## tetragonal PtTe$_4$ (space group P4/m)
r2SCAN+rVV10 results
mass density: 8.35 g/cc
cohesive energy of the solid: 3.31 eV atom⁻¹
total DOS at the Fermi energy: 0.595 per eV per atom

## monoclinic InS (space group C2/m)
r2SCAN meta-GGA results
mass density: 4.89 g/cc
energy relative to competing phases: 16 meV per atom
cohesive energy of the solid: 3.37 eV atom⁻¹
measured: InS (orthorhombic, Pnnm): density = 5.2 g/cm³ (298 K)

## D03-ordered Fe$_3$Co
r2SCAN meta-GGA results
mass density: 8.25 g/cc
energy relative to competing phases: 17 meV per atom
cohesive energy of the solid: 4.79 eV atom⁻¹
total DOS at the Fermi energy: 0.32 per eV per atom

## monoclinic Cu(BF$_4$)F (space group P2$_1$/c)
r2SCAN meta-GGA results
mass density: 3.20 g/cc
energy relative to competing phases: 19 meV per atom
cohesive energy of the solid: 4.58 eV atom⁻¹